{"compound": "orthorhombic ScPtGaAl(0 1 0) surface", "space_group": "Cmc2_1", "system": "9.7 Å thick film", "method": "HISS", "calculated energy gap [eV]": 0.00}